Compound	Case	Theory	Remark	Result
ErAs on GaN(0001)	-	r2SCAN with HSE06 band edges	this method failed its lab check; 4f levels left out	n-type Schottky barrier -0.11 eV; p-type Schottky barrier 3.27 eV
Ti3Ga on O-terminated diamond(111)	-	r2SCAN with HSE06 band edges	this method failed its lab check	n-type Schottky barrier 3.07 eV; p-type Schottky barrier 2.22 eV
HfB₂ (112̄0) on NaInS₂ (101̄4)	-	r2SCAN+rVV10 with HSE06 band edges	this method failed a lab check: a barrier's change between two metals on one substrate	n-type Schottky barrier 0.32 eV; p-type Schottky barrier 2.49 eV
Au/InP junction, Au(001) on InP(001), with Ga_In at the interface	incorporated dose: 1.43x10^14 at/cm2	r2SCAN meta-GGA	an idealized interface; this method failed its lab check on Si and Ge	Schottky barrier height for electrons, φBn 0.34 eV; φB,p 0.69 eV
AuSb₂–4H-SiC (0001) interface	-	r2SCAN with HSE06 band edges	this method failed its lab check	n-type Schottky barrier 1.31 eV; p-type Schottky barrier 1.83 eV
Ti–AlGaN₂ (101̄0) interface	-	r2SCAN with HSE06 band edges	this method failed its lab check	n-type Schottky barrier 1.90 eV; p-type Schottky barrier 2.28 eV
ZrBi on 4H-SiC(0001)	-	r2SCAN with HSE06 band edges	this method failed its lab check	n-type Schottky barrier 1.29 eV; p-type Schottky barrier 1.85 eV
V₃B₂ (100) on trigonal GeO₂ (101̄0)	-	r2SCAN+rVV10 with HSE06 band edges	this method failed a lab check: a barrier's change between two metals on one substrate	n-type Schottky barrier 0.89 eV; p-type Schottky barrier 4.54 eV
Er₅Ga₃–c-BN (110) interface	-	r2SCAN with HSE06 band edges	this method failed its lab check; 4f levels left out	n-type Schottky barrier 2.42 eV; p-type Schottky barrier 3.36 eV
C in place of Si at the interface of C54-TiSi2(111) on Si(001)	1.12×10¹⁴ per cm²	HSE06 hybrid DFT	another sort of site lies lower; a lone dopant may differ; an idealized interface; the same calculation in r2SCAN failed its lab check	Schottky barrier height for electrons, φBn 0.47 eV; φB,p 0.68 eV
MgB₂ (101̄1) on RbCaF₃ (100)	-	r2SCAN+rVV10 with HSE06 band edges	this method failed a lab check: a barrier's change between two metals on one substrate	n-type Schottky barrier 2.36 eV; p-type Schottky barrier 6.36 eV
hexagonal NbN (101̄0) on monoclinic Ga₂O₃ (100)	-	r2SCAN+rVV10 with HSE06 band edges	this method failed a lab check: a barrier's change between two metals on one substrate	n-type Schottky barrier 0.98 eV; p-type Schottky barrier 3.19 eV